First-principles data

r²SCAN run on SrFeCoSi2 (space group #119), (001)-plane biaxial strain: +2.25%, cell clamped out of plane finished: lowest ω_opt(Γ) (< 0 if imaginary) = 138.3 1/cm
HISS+SOC run on Sc3Se2S2 (space group #12) finished: mean atomic volume = 21 Å³/atom
MACE-MPA-0 (machine-learned potential) run on AuZn5 (space group #189), (0001)-plane biaxial strain: -1.5%, cell clamped out of plane (remark: without LO-TO splitting) finished: highest Γ-point phonon frequency = 172 1/cm
r²SCAN run on ZnV2O6 (space group #38), under biaxial strain of +2% in the (001) plane finished: unit cell dimension a = 5.247 angstrom, lattice constant b = 5.487 angstrom, c = 9.451 angstrom, ρ = 3.213 g cm⁻³, mean NN distance = 1.749 angstrom, minimum first-shell distance around V = 1.567 angstrom [observed: unstrained ZnV2O6 (C2): density 4350 kg/m³]